Computed values

When B at the Σ27 (115)[1-10] symmetric tilt grain boundary of fcc Cu (GB solute coverage = 1.0 atoms nm⁻²) is calculated with GGA-PBEsol (remark: the same calculation in r2SCAN missed its lab check; may depend on the cell's size), the E$_{seg}$ at the most stable site (reference: most stable site in bulk Cu, negative = bound) is -1.04 eV.